Calculations on a single Zr_Ru defect on a site 2.3 Å under the stepped (10-15) surface of Ru with r²SCAN+rVV10 on rescaled rev-vdW-DF2 geometries (remark: the same calculation in rev-vdW-DF2 missed its lab check on pure metals) yield a substitution energy of Zr for Ru relative to bulk Zr and bulk Ru of -0.90 eV and an energy change on moving the impurity to this site from an equivalent site 3.9 Å below the surface of -0.25 eV.

Calculations on Ti-site V in amorphous Ti42Si8N50 (mean over sites) with PBEsol on r²SCAN geometries (remark: not checked against measurements; a learned potential made the glass) yield a site-substitution energy against elemental bulk V and Ti of 1.23 eV.